Calculated properties

- Pt3Mn (space group P63/mmc): r2SCAN g(EF) 0.83 per eV per atom
- InRhPr (space group P-62m): r2SCAN (remark: 4f levels left out) calculated energy band gap 0.00 eV
- Pd2NbTa (space group P4/mmm): r2SCAN stiffness matrix element C11 257 GPa, stiffness matrix element C12 226 GPa, stiffness matrix element C13 154 GPa, stiffness matrix element C33 338 GPa, stiffness matrix element C44 118 GPa, stiffness matrix element C66 136 GPa
- Ca3Sr4Ba2 (space group Fmmm): r2SCAN barium electric field gradient (Vzz) 1.70 ×10²¹ V/m², η of the EFG at Ba 0.60, magnitude of the Ba quadrupole coupling constant 9.71 MHz, frequency of the uppermost Ba NQR line 5.14 MHz, strontium electric field gradient (Vzz) 1.66 ×10²¹ V/m², η of the EFG at Sr 0.39